{"formula": "triclinic B1 S1 Se1", "sg": "No. 2", "case": "As incorporated on the Se sublattice, 1-in-12 replacement", "xc": "r2SCAN+D3(BJ)-ATM", "net spin magnetisation per cell [μ_B]": 1, "highest spin magnetic moment among all atomic sites [μ_B]": 0.207}
{"formula": "orthorhombic Cs1 F7 Sc2", "sg": "No. 65", "case": "neutral F vacancy defect (site 3 of 3), 30-atom supercell", "xc": "WC", "net spin magnetisation per cell [μ_B]": 1, "highest spin magnetic moment among all atomic sites [μ_B]": 0.175}
{"formula": "RaGaAs", "sg": "P3m1", "case": "(11-20) surface, 6.5 Å film", "xc": "HISS", "calculated VBM–CBM gap [eV]": 0.64}
{"formula": "VPd2NiGe2", "sg": "P-4m2", "xc": "optPBE-vdW", "density of electronic states g(E) within roughly 0.4 eV on either side of the Fermi level [states/eV per atom]": 0.877, "spin polarisation of the electronic states near the Fermi level [%]": -7.78, "highest spin magnetic moment among all atomic sites [μ_B]": 1.527}